r²SCAN+rVV10 run on monoclinic (P21/c) Hf0.5Zr0.5O2 with Sc on 3.12% of the cation sites and F on 1.56% of the anion sites, stress-free, one quasi-random Zr16Hf15ScO63F cell finished: unit-cell angle β = 99.2 °, cell volume normalized per cation site = 34.66 Å3
r²SCAN+rVV10 run on P21/c-phase ZrO2 doped with strontium (3.12% of cations), with oxygen vacancies on 1.56% of oxygen sites for charge compensation and on another 3.12% without compensation, fully relaxed Zr31SrO61 supercell, one special quasi-random structure finished: unit-cell angle β = 98.7 °, cell volume normalized per cation site = 35.04 Å3
r²SCAN+rVV10 run on Hf0.5Zr0.5O2 with the monoclinic P21/c structure, Tm acceptors on 6.25% of the cation sublattice, O-site vacancies (1.56%) providing charge compensation, fully relaxed Hf15Zr15Tm2O63 supercell, one special quasi-random structure finished: unit-cell angle β = 99.2 °, cell volume normalized per cation site = 35.05 Å3
r²SCAN+rVV10 run on Hf0.25Zr0.75O2 with the monoclinic P21/c structure, La acceptors on 6.25% of the cation sublattice, O-site vacancies (1.56%) providing charge compensation, fully relaxed Zr23Hf7La2O63 supercell, one special quasi-random structure finished: unit-cell angle β = 98.5 °, cell volume normalized per cation site = 35.33 Å3
r²SCAN+rVV10 run on monoclinic (P21/c) Hf0.5Zr0.5O2 with Ba on 6.25% of the cation sites and W on 6.25% of the cation sites, stress-free, one quasi-random Hf14Zr14Ba2W2O64 cell finished: unit-cell angle β = 97.2 °, cell volume normalized per cation site = 36.13 Å3